First-principles data

With r2SCAN, we obtain for Ba2Sc10Mg6Zr14SiC19 [P-3m1] a cell volume per atom of 17.2 Å3/atom.
With HSE06, we obtain for ordered Ba0.5Sr0.5O2 [No. 12] a calculated smallest direct band-gap energy E_g,dir of 4.08 eV.
With r2SCAN, we obtain for Ni1 O16 Ti7 [No. 2] a compression modulus of 228 GPa.
With r2SCAN, we obtain for tripotassium orthovanadate (K3VO4) [No. 173] a mass density of 2.14 g cm⁻³ and a cohesive energy per atom of 4.62 eV/atom.
Calculations on HfRuIrIn [F-43m] with PBEsol yield a mass density of 14.86 g cm⁻³, an E_hull (compound itself excluded from the hull) of -17 meV/atom and a D(E_F) of 0.10 per eV per atom.
Calculations on Cs2 Ge1 S2 Te1 [No. 12] with r2SCAN+rVV10 yield a magnetization M of 0.00 μ_B/atom.
With r2SCAN, we obtain for Cu1 In1 Mg2 S4 [No. 121] a mass density of 3.36 g cm⁻³, an E_hull (compound itself excluded from the hull) of 28 meV/atom and a cohesive energy per atom of 3.82 eV/atom.
Calculations on the (110) surface of SrTaO3 [I4/mcm] with r2SCAN yield a surface energy of 1.34 J m-2.
With r2SCAN, we obtain for Al2 Mg1 N4 Si1 [No. 31] a formation energy per atom of -1.50 eV/atom.
With r2SCAN, we obtain for LiTa3Os4 [P4/mmm] a compression modulus of 269 GPa.
With r2SCAN+rVV10, we obtain for Hf3 Lu8 Se18 [No. 5] a cell volume per atom of 26.2 Å3/atom.
Calculations on Nb3 Sc1 Se4 Si4 [No. 99] with r2SCAN+rVV10 yield a magnetization M of 0.00 μ_B/atom.
Calculations on the (01-13) surface plane of Be3 Se2 Te1 [No. 156] with r2SCAN+rVV10 yield a surface energy of 0.71 J m-2.
Calculations on Al2 C2 Ta3 [No. 166] with r2SCAN yield a mass density of 10.51 g cm⁻³, an E_hull (compound itself excluded from the hull) of 66 meV/atom, a cohesive energy per atom of 7.13 eV/atom and a D(E_F) of 0.33 per eV per atom.
Calculations on Ac2 Al1 P3 [No. 62] with r2SCAN yield a cell volume per atom of 25.7 Å3/atom.
Calculations on aluminium trifluoride (AlF3) [No. 59] with HSE06 yield a calculated band-gap energy of 10.20 eV. In the lab, AlF3 (R-3c) shows a band gap of 11.0 eV (approximate value).
Calculations on Bi1 O6 Sb2 [No. 15] with r2SCAN yield a formation energy per atom of -1.51 eV/atom.
With r2SCANh, we obtain for Al1 C3 Lu3 [No. 62] a calculated band-gap energy of 0.56 eV.
Calculations on the point defect H_i in In7 Mg1 Sc6 Te14 [No. 148] with r2SCAN+rVV10 yield a binding energy E_b of one inserted H atom of -1.09 eV, a volume change on inserting one H atom of 17.4 Å3 and a M_tot(host cell + one H atom) − M_tot(host cell) of 0.00 Bohr magnetons.
With HSE06, we obtain for Br2 P2 S3 Se1 Zn8 [No. 81] a calculated E_gap with SO coupling of 2.68 eV and an E_hull (compound itself excluded from the hull) of 16 meV/atom.
With r2SCAN+rVV10, we obtain for CdZn3S4 [Pmn21] a mass density of 4.39 g cm⁻³, an E_hull (compound itself excluded from the hull) of 7 meV/atom and a cohesive energy per atom of 3.24 eV/atom.
Calculations on the (1 1 0) surface plane of Ce2 Mn1 N3 [No. 71] with PBEsol yield a surface energy of 1.55 J m-2.
With r2SCAN, we obtain for Cu2W2O7 [P-1] a magnetization M of 0.00 μ_B/atom.
Calculations on La2PbBi [I41/amd] with r2SCAN+rVV10 yield a shear modulus of 26 GPa and a Young's modulus of elasticity of 67 GPa.
Calculations on Ag1 Al1 Bi1 Ca1 Y4 [No. 46] with r2SCAN yield a formation energy per atom of -0.50 eV/atom.
Calculations on the (0001) surface plane of ordered SrGa0.5Al0.5 [No. 160] with r2SCAN+rVV10 yield a surface energy of 0.41 J m-2.
Calculations on CaZn3Al2 [P63/mmc] with r2SCAN yield a formation energy per atom of -0.18 eV/atom.
Calculations on the (0 1 0) surface plane of La1 Na1 O7 Ta2 [No. 36] with r2SCAN yield an ionization potential of 6.56 eV.
Calculations on Ca1 Mg1 Te2 [No. 166] with r2SCAN yield a compression modulus of 45 GPa.
Calculations on Pt3 W1 [No. 164] with r2SCAN yield a mass density of 20.74 g cm⁻³, an E_hull (compound itself excluded from the hull) of 142 meV/atom, a cohesive energy per atom of 6.40 eV/atom and a D(E_F) of 0.85 per eV per atom.
With r2SCAN, we obtain for Ta2ZnN [P-3m1] a shear modulus of 106 GPa and a Young's modulus of elasticity of 272 GPa.
With HSE06, we obtain for B2 Ca1 Hf1 O6 [No. 148] a calculated band-gap energy of 6.97 eV.